First-principles data

With RPBE//rev-vdW-DF2, we obtain for the reaction N2H4* → NH2NH* + H* on Mo(321) precovered with 1.8 acac per nm² (1.67 nm² cell, acac: acetylacetonate) (remark: the layer has a lower arrangement that the search missed) an activation energy from the adsorbed reactant of 0.66 eV and a reverse Ea relative to isolated adsorbed products of 1.27 eV. Calculations on the reaction Mg(C5H5)2(g) → MgC5H5* + C5H5* (dissociative adsorption; MgC5H5 goes to the In atom and C5H5 to the P atom) at two top atoms that face each other across a trough (bare In and bare P) on clean (110) surface of InP (periodic surface cell, 1.47 nm²) with HSE06-D3(BJ)//r2SCAN+rVV10 (remark: r2SCAN+rVV10 missed its lab check on barriers; a lower path may exist) yield a reaction barrier starting from an intermediate, E_act of 1.34 eV, a relative energy of the transition state (zero = separated reactants) of -0.12 eV, a reverse reaction barrier measured from an intermediate of 0.44 eV and an overall kinetic barrier (largest cumulative energy climb between any state and a later one) of 1.34 eV.